First-principles data

* F at a subsurface interstitial site of Al-terminated NiAl(100), adsorbate density 4.5 F nm⁻² (3/cell), lowest-energy position of the weakest-bound atom for depths from 2.15 to 4.3 Å, remaining adsorbates on the surface: r²SCAN+rVV10 on rescaled rev-vdW-DF2 geometries (remark: the same calculation in rev-vdW-DF2 missed its lab check on pure metals; reference state: metastable, as a structure with another adatom moved lies lower) E − E(F on surface) 5.02 eV